First-principles data

| Compound | Symmetry | System | Method | Average volume per atom [Å3/atom] |
|---|---|---|---|---|
| W2O5 | C2/c | biaxial ε∥ = -3%, (001) plane | HSE06 | 11.2 |